Calculated properties

With scalar-relativistic r2SCAN, we obtain for an isolated pair of neutral Ba and Bi atoms (lowest electronic state found) a HOMO level at 2.6 Å separation of -3.44 eV and a HOMO level at 2.8 Å separation of -3.18 eV.

Calculations on an isolated pair of neutral Fe and Ag atoms (lowest electronic state found) with scalar-relativistic r2SCAN yield a HOMO level at 0.3 Å separation of -4.91 eV, a HOMO level at 0.35 Å separation of -5.76 eV, a HOMO level at 0.4 Å separation of -6.02 eV, a HOMO level at 0.45 Å separation of -5.60 eV, a HOMO level at 0.5 Å separation of -5.23 eV and a HOMO level at 0.6 Å separation of -4.52 eV.

Calculations on a pair of neutral Rh and Os atoms in vacuum (energetically most favorable electronic state identified) with scalar-relativistic r2SCAN yield a HOMO level at 0.9 Å separation of -4.16 eV, a HOMO level at 1 Å separation of -4.48 eV, a HOMO level at 1.1 Å separation of -3.65 eV, a HOMO level at 1.2 Å separation of -3.88 eV, a HOMO level at 1.3 Å separation of -3.93 eV and a HOMO level at 1.4 Å separation of -3.98 eV.

Calculations on a pair of neutral As and Br atoms in vacuum (energetically most favorable electronic state identified) with scalar-relativistic r2SCAN yield a HOMO level at 0.25 Å separation of -3.61 eV, a HOMO level at 0.3 Å separation of -3.26 eV, a HOMO level at 0.35 Å separation of -4.23 eV, a HOMO level at 0.4 Å separation of -6.18 eV, a HOMO level at 0.45 Å separation of -3.66 eV and a HOMO level at 0.5 Å separation of -2.95 eV.

With scalar-relativistic r2SCAN, we obtain for an isolated pair of neutral Sn and Tl atoms (lowest electronic state found) a HOMO level at 1.5 Å separation of -5.15 eV, a HOMO level at 1.6 Å separation of -4.98 eV, a HOMO level at 1.8 Å separation of -4.71 eV, a HOMO level at 2 Å separation of -4.48 eV, a HOMO level at 2.2 Å separation of -4.33 eV and a HOMO level at 2.4 Å separation of -4.53 eV.

Calculations on a pair of neutral Kr and Rb atoms in vacuum (energetically most favorable electronic state identified) with scalar-relativistic r2SCAN yield a HOMO level at 0.3 Å separation of -3.36 eV, a HOMO level at 0.35 Å separation of -3.68 eV, a HOMO level at 0.4 Å separation of -3.28 eV, a HOMO level at 0.45 Å separation of -2.93 eV, a HOMO level at 0.5 Å separation of -2.41 eV and a HOMO level at 0.6 Å separation of -4.07 eV.

With scalar-relativistic r2SCAN, we obtain for an isolated pair of neutral Ti and Ge atoms (lowest electronic state found) a HOMO level at 1.2 Å separation of -3.69 eV, a HOMO level at 1.3 Å separation of -3.75 eV, a HOMO level at 1.4 Å separation of -3.75 eV, a HOMO level at 1.5 Å separation of -3.54 eV, a HOMO level at 1.6 Å separation of -4.05 eV and a HOMO level at 1.8 Å separation of -4.20 eV.

Calculations on a pair of neutral Ge and Sn atoms in vacuum (energetically most favorable electronic state identified) with scalar-relativistic r2SCAN yield a HOMO level at 0.7 Å separation of -2.35 eV, a HOMO level at 0.8 Å separation of -3.77 eV, a HOMO level at 0.9 Å separation of -6.89 eV, a HOMO level at 1 Å separation of -7.54 eV, a HOMO level at 1.1 Å separation of -7.24 eV and a HOMO level at 1.2 Å separation of -6.93 eV.

Calculations on a pair of neutral Fe and Rb atoms in vacuum (energetically most favorable electronic state identified) with scalar-relativistic r2SCAN yield a HOMO level at 0.25 Å separation of -2.82 eV, a HOMO level at 0.3 Å separation of -3.68 eV, a HOMO level at 0.35 Å separation of -4.57 eV, a HOMO level at 0.4 Å separation of -4.65 eV, a HOMO level at 0.45 Å separation of -4.78 eV and a HOMO level at 0.5 Å separation of -3.95 eV.

With scalar-relativistic r2SCAN, we obtain for a pair of neutral Ag and Tl atoms in vacuum (energetically most favorable electronic state identified) a HOMO level at 0.4 Å separation of -5.65 eV, a HOMO level at 0.45 Å separation of -5.82 eV, a HOMO level at 0.5 Å separation of -5.98 eV, a HOMO level at 0.6 Å separation of -1.91 eV, a HOMO level at 0.7 Å separation of -3.36 eV and a HOMO level at 0.8 Å separation of -4.50 eV.

Calculations on the Ne + Ne system (two neutral atoms in free space) (energetically most favorable electronic state identified) with scalar-relativistic r2SCAN yield a HOMO level at 2.4 Å separation of -13.50 eV and a HOMO level at 2.6 Å separation of -13.68 eV.

With scalar-relativistic r2SCAN, we obtain for an isolated pair of neutral O and Ca atoms (lowest electronic state found) a HOMO level at 0.1 Å separation of -2.03 eV, a HOMO level at 0.125 Å separation of -4.01 eV, a HOMO level at 0.15 Å separation of -4.17 eV, a HOMO level at 0.2 Å separation of -4.40 eV, a HOMO level at 0.25 Å separation of -4.48 eV and a HOMO level at 0.3 Å separation of -4.49 eV.

Calculations on a pair of neutral Rb and Bi atoms in vacuum (energetically most favorable electronic state identified) with scalar-relativistic r2SCAN yield a HOMO level at 2.4 Å separation of -3.33 eV, a HOMO level at 2.6 Å separation of -3.08 eV, a HOMO level at 2.8 Å separation of -2.90 eV and a HOMO level at 3 Å separation of -2.97 eV.

Calculations on a pair of neutral As and La atoms in vacuum (energetically most favorable electronic state identified) with scalar-relativistic r2SCAN yield a HOMO level at 0.3 Å separation of -3.66 eV, a HOMO level at 0.35 Å separation of -2.76 eV, a HOMO level at 0.4 Å separation of -4.64 eV, a HOMO level at 0.45 Å separation of -3.68 eV, a HOMO level at 0.5 Å separation of -3.71 eV and a HOMO level at 0.6 Å separation of -4.11 eV.

Calculations on a pair of neutral C and Mo atoms in vacuum (energetically most favorable electronic state identified) with scalar-relativistic r2SCAN yield a HOMO level at 1.5 Å separation of -4.08 eV.

With scalar-relativistic r2SCAN, we obtain for a pair of neutral Ga and Ag atoms in vacuum (energetically most favorable electronic state identified) a HOMO level at 0.3 Å separation of -2.60 eV, a HOMO level at 0.35 Å separation of -6.23 eV, a HOMO level at 0.4 Å separation of -6.80 eV, a HOMO level at 0.45 Å separation of -6.22 eV, a HOMO level at 0.5 Å separation of -5.54 eV and a HOMO level at 0.6 Å separation of -4.81 eV.